DFT results

| Compound | Space group | measured | Theory | E_f [eV/atom] |
|---|---|---|---|---|
| Li2Pd2O3 | P-1 | - | DFT (r2SCAN) | -1.17 |
| VO | Cmcm | VO (face-centred cubic, Fm-3m): formation enthalpy -431.8 kJ/mol (298 K) | r2SCAN+U | -2.09 |
| Li5Cu3S4 | P3m1 | - | r2SCANh | -1.00 |
| LaWN3 | Pna21, No. 33 | - | DFT (r2SCAN) | -1.21 |
| NiFeOF3 | P21 | - | r2SCAN+rVV10 | -2.19 |
| ZnCoO2 | Pna21, No. 33 | - | r2SCAN+U | -1.47 |
| Bi2Se3 | P21/m, No. 11 | Bi2Se3 (R-3m): formation enthalpy -33.5 kcal/mol (298 K, high-temperature calorimetry) | HSE06+D3 | -0.38 |
| Th2Pt2In | Cmmm, No. 65 | - | DFT (r2SCAN) | -1.12 |
| ordered Rb0.5K1.5S | Pn-3m, No. 224 | - | r2SCAN+rVV10 | -1.25 |
| Cs3Cr2H3F6 | P3m1, No. 156 | - | r2SCAN+rVV10 | -2.20 |
| Tl3Al2F9·2H2O | C2, No. 5 | - | DFT (r2SCAN) | -2.45 |
| Rb2CuCoBr6 | I4/mmm, No. 139 | - | r2SCAN+rVV10 | -1.11 |
| GdZn2In | Pmma, No. 51 | - | DFT (r2SCAN) | -0.39 |
| Mn5S8 | P-3m1, No. 164 | - | DFT (r2SCAN) | -0.85 |
| CsAu2As | I41/amd, No. 141 | - | DFT (r2SCAN) | -0.42 |
| K2MnSiSe4 | I-42m | - | DFT (r2SCAN) | -1.08 |
| EuGaSi | P63/mmc, No. 194 | - | DFT (r2SCAN) | -0.64 |
| CsMn2Zn2Sb3 | P63/mmc, No. 194 | - | r2SCAN+rVV10 | -0.27 |
| Be2PdS3 | P-4m2 | - | DFT (r2SCAN) | -0.96 |
| half-Heusler LiMgBi | F-43m | - | hybrid DFT (HSE06) | -0.53 |
| GdCo4B4 | P42/nmc, No. 137 | - | DFT-PBE | -0.48 |
| FeCo3 | Pm-3m | - | DFT (r2SCAN) | -0.01 |
| double perovskite Ba2CaTeO6 | - | - | hybrid DFT (HSE06) | -2.43 |
| ordered Cs0.5Li0.5Sn | Fd-3m, No. 227 | - | DFT (r2SCAN) | -0.37 |
| ThIr | Cmcm, No. 63 | - | DFT (r2SCAN) | -1.09 |
| NiMnF6 | R-3 | - | DFT (r2SCAN) | -2.53 |
| Mn2Se3 | P63/mmc, No. 194 | - | DFT (r2SCAN) | -0.72 |
| RbMn2AsS | Pnma, No. 62 | - | r2SCAN+rVV10 | -0.83 |
| CuBr | Fddd, No. 70 | CuBr (cubic, F-43m): formation enthalpy -105 kJ/mol | rev-vdW-DF2 | -0.20 |
| L21 ScCo2Sn | - | - | DFT (r2SCAN) | -0.36 |
| CrTi3N4 | Pm-3m, No. 221 | - | DFT (r2SCAN) | -1.65 |
| C15 LaPt2 | Fd-3m | - | DFT-PBE | -1.07 |